Calculated properties

* aluminium nitride, Os at the Al position (Os_Al), charge +3, spin 1, about C3v symmetry, nucleus: Al with 4 N at 1.86 to 2.01 Å, 3.23 Å from the atom with the most spin, mean of 3 alike: HSE aluminum-27 nuclear quadrupole coupling eQV_zz/h 11.6 MHz, EFG asymmetry parameter η 0.06, Voronoi atomic spin population ρ 0.012 electrons, l = 0 projected spin population in the atom's PAW sphere 0.001 electrons, p contribution to the site's PAW-sphere spin magnetisation 0.006 electrons, Nd↑ − Nd↓ in the atom's PAW sphere 0.003 electrons